DFT results

| crystal | space group | system | theory | result |
|---|---|---|---|---|
| MnFeCo3PtNi2 | P2/m | - | PET-OMat-S (machine-learned potential) | G_VRH 81.11 GPa; E_VRH 211.0 GPa; largest normal-mode wavenumber at the simulation cell's Brillouin-zone center 271.1 cm^-1; mixing enthalpy with respect to Cmmm Fe2Co3PtNi2 and Cmmm Mn2Co3PtNi2 -3.600 meV atom⁻¹; isotropic Poisson ratio (VRH) 0.301; polycrystalline longitudinal sound velocity 5.199 km/s |
| Ni2AgIn2 | - | (0001) film, about 10 Å thick (on the ordered crystal's own axes) | WC | workfunction 4.29 eV |